DFT results

intermetallic TiRuCoGa (F-43m, No. 216), at a pressure of 4 GPa | r²SCAN | lowest optical phonon at the zone centre (negative if imaginary) 235.6 cm⁻¹
hafnium zirconium platinum sulfide (HfZrPtS6) (P3m1, No. 156), (0001) biaxial strain, ε = +0.75% | HSE06+D3(BJ) | lowest optical phonon at the zone centre (negative if imaginary) 29.26 cm⁻¹
CuAu-ordered GaAlAs2 (P-4m2) | r²SCAN | lowest optical phonon at the zone centre (negative if imaginary) 89.61 cm⁻¹ | mean lattice thermal conductivity at 300 K 44.06 W/(m K) | lattice thermal conductivity across the c axis at 300 K 45.97 W/(m K) | mean lattice thermal conductivity at 300 K with a single isotope of each element 44.93 W/(m K); vs lab value: Al0.5Ga0.5As (alloy, F-43m): thermal conductivity 11 W/(m K) (alloy)
Mo3HfS7Te (P3m1) | r2SCAN+D3(BJ) | lowest optical phonon at the zone centre (negative if imaginary) 17.41 cm⁻¹